Calculated properties

Within HSE, tetragonal TaRhCoZn in I-4m2 (at 10 GPa) (remark: without LO-TO splitting) is found to have a highest phonon wavenumber at q = 0 (without LO–TO splitting) of 253 1/cm.

Within rVV10, orthorhombic BiNO2F6 in Cmmm (at 6 GPa) (remark: doubtful: it relaxed to a cell whose proportions differ from the given one's by over 8%; without LO-TO splitting) is found to have a highest phonon wavenumber at q = 0 (without LO–TO splitting) of 2319 1/cm.

Within r²SCAN, Ca2ZnNAs in P21/m (remark: without LO-TO splitting) is found to have a highest phonon wavenumber at q = 0 (without LO–TO splitting) of 631 1/cm.

trigonal HgMg3Se3Te in P3m1 (+1.2% equibiaxial strain in (11-20)) was studied in PET-OMat-S+D3(BJ) (machine-learned potential) (remark: without LO-TO splitting), where its highest phonon wavenumber at q = 0 (without LO–TO splitting) equals 296 1/cm.

orthorhombic ordered PtSe0.5S0.5 in Fmmm (uniaxial strain ε = -1.5% along [100]) was studied in rev-vdW-DF2 (remark: without LO-TO splitting), where its highest phonon wavenumber at q = 0 (without LO–TO splitting) equals 385 1/cm.

rhombohedral Mg2Zn3Al in R-3m (-0.8% equibiaxial strain in (0001)) was studied in HSE (remark: without LO-TO splitting), where its highest phonon wavenumber at q = 0 (without LO–TO splitting) equals 332 1/cm.

cubic MoNbV4 in F-43m was studied in GGA-PBEsol (remark: without LO-TO splitting), where its highest phonon wavenumber at q = 0 (without LO–TO splitting) equals 411 1/cm.

Within r²SCAN, SrBaO4 in C2/m (remark: without LO-TO splitting) is found to have a highest phonon wavenumber at q = 0 (without LO–TO splitting) of 913 1/cm.

CsKNaSb in P-3m1 (-4.5% uniaxial strain along [11-20]) was studied in PET-OMat-S (machine-learned potential) (remark: without LO-TO splitting), where its highest phonon wavenumber at q = 0 (without LO–TO splitting) equals 161 1/cm.

tetragonal Cd4SeSPo2 in I-4 was studied in r²SCAN (remark: without LO-TO splitting), where its highest phonon wavenumber at q = 0 (without LO–TO splitting) equals 252 1/cm.

Within GGA-PBEsol, orthorhombic Mg6HgO7 in Immm (remark: without LO-TO splitting) is found to have a highest phonon wavenumber at q = 0 (without LO–TO splitting) of 634 1/cm.

rhombohedral Ga5N2P3 in R3m was studied in r²SCAN (remark: without LO-TO splitting), where its highest phonon wavenumber at q = 0 (without LO–TO splitting) equals 635 1/cm.

Nb2CrCu in Fm-3m was studied in PET-OMAD-S (machine-learned potential) (remark: without LO-TO splitting), where its highest phonon wavenumber at q = 0 (without LO–TO splitting) equals 219 1/cm.

Within MACE-MPA-0 (machine-learned potential), Lu2PdAg in P4/mmm (remark: without LO-TO splitting) is found to have a highest phonon wavenumber at q = 0 (without LO–TO splitting) of 93 1/cm.

Within vdW-DF-cx, RbLi2SbBr6 in R-3 (+1.6% biaxial strain in the (0001) plane, other dimensions held) (remark: without LO-TO splitting) is found to have a highest phonon wavenumber at q = 0 (without LO–TO splitting) of 292 1/cm.

Within r²SCAN, wurtzite magnesium telluride (remark: without LO-TO splitting) is found to have a highest phonon wavenumber at q = 0 (without LO–TO splitting) of 266 1/cm.